Simulation summary

Al1 Ba1 Pt1 (P213, #198); DFT (r2SCAN); V/N 27.3 A^3/atom
HfFe2Si2 (I4/mmm); DFT (r2SCAN); largest atomic magnetic moment 2.51 μB; spontaneous magnetization 0.00 T; absolute spin polarisation at the Fermi level 0.00 %; energy advantage of parallel spin alignment over the best alternative arrangement -18 meV per magnetic atom
Ca2LaCu4 (R-3m); r²SCAN+rVV10; V/N 23.8 A^3/atom
Ta4V3WSi16 (P222), (311) surface; DFT (r2SCAN); surface formation energy 1.86 J m-2
Hf7 Ni1 O16 (C2/c, #15); hybrid DFT (HSE06); theoretical energy band gap 2.68 eV
Mg1 N6 Sc5 (C2/m, #12); DFT (r2SCAN); V/N 11.3 A^3/atom
Cu3Au-type Pd3Sn, (211) slab; DFT (r2SCAN); surface formation energy 1.48 J m-2
Bi4 S1 Se4 Te1 (R-3m, #166); r²SCAN+rVV10; total magnetic moment per atom 0.00 Bohr magnetons per atom
As8 Ba4 O3 Ti8 (P4/mmm, #123); DFT (r2SCAN); largest atomic magnetic moment 0.39 μB; spontaneous magnetization 0.00 T; absolute spin polarisation at the Fermi level 0.00 %; energy advantage of parallel spin alignment over the best alternative arrangement -4 meV per magnetic atom
Sc5GeTa18S36 (P312); r²SCAN+rVV10; formation enthalpy -1.49 eV per atom
N2 O1 Zr2 (P1, #1), nonmagnetic calculation; DFT (r2SCAN); formation enthalpy -2.41 eV per atom
B8 Cd2 Ga2 Ti7 (Pmn21, #31); DFT (r2SCAN); mass density 5.62 g/cm³; decomposition energy (negative if stable) 85 meV/atom; atomisation energy per atom 5.50 eV per atom; density of states at the Fermi energy 0.42 per eV per atom
Cs2 Pt1 S1 Te2 (P-1, #2); r²SCAN+rVV10; formation enthalpy -0.92 eV per atom
alpha-Co2Si; DFT (r2SCAN); shear modulus G 118 GPa; elastic modulus 303 GPa [experiment: Young's modulus = 150 GPa]
Cd2 Ti1 (I4/mmm, #139), nonmagnetic calculation; r²SCAN+rVV10; theoretical energy band gap 0.00 eV
Na4Mg2SiAs4 (I-42m); DFT (r2SCAN); shear modulus G 16 GPa; elastic modulus 42 GPa